Calculated properties

| formula | symmetry | method | compression modulus [GPa] | observed |
|---|---|---|---|---|
| Mg2InMoO6 | P1, triclinic | r2SCAN+U | 163 | - |
| Y(CN2)F | P21/m | r²SCAN | 94 | - |
| β-K2SO4-type caesium selenate | Pnma, orthorhombic | r²SCAN | 24 | - |
| Sc3AuGa3 | Imm2 | r²SCAN | 90 | - |
| Ba3CoRu2O9 | P-3m1, trigonal | r2SCAN+U | 149 | - |
| Nb2Co2Au | P4/mbm, tetragonal | r²SCAN | 193 | - |
| TiNb8 | I4/mmm, tetragonal | r²SCAN | 167 | - |
| YTiNi | P4/nmm | r²SCAN | 94 | - |
| Li2MnBr4 | Cmmm, orthorhombic | r2SCAN+U | 22 | - |
| MgRh3Al2 | P-3m1, trigonal | r²SCAN | 185 | - |
| C4H10CaN2O10 | C2/c, monoclinic | r2SCAN+rVV10 | 29 | - |
| Rh2CrGa | I4/mmm | r²SCAN | 208 | - |
| Rb3W2Cl9 | P63/mmc, hexagonal | r2SCAN+U+rVV10 | 18 | - |
| Sc3IrPd2 | P4/mmm | r²SCAN | 137 | - |
| ZrNi5P | P4/mmm, tetragonal | r²SCAN | 191 | - |
| Ti6Al2O | Fm-3m, cubic | r²SCAN | 143 | - |
| La5ScZn6 | Immm | r²SCAN | 51 | - |
| SrHf(AsO4)2 | P-3, trigonal | r²SCAN | 38 | - |
| HoRh2Si2 | I4/mmm | r²SCAN | 169 | - |
| LaFeN3 | C2/m | r²SCAN | 86 | - |
| LuNiGe | Pnma, orthorhombic | r²SCAN | 124 | - |
| Ho2O3 | P-3m1 | r²SCAN | 161 | Ho2O3 (Ia-3): bulk modulus = 134 GPa (293 K) |
| ZrTaSn | I4/mmm, tetragonal | r²SCAN | 138 | - |
| Mg2SnN | P63/mmc, hexagonal | r²SCAN | 73 | - |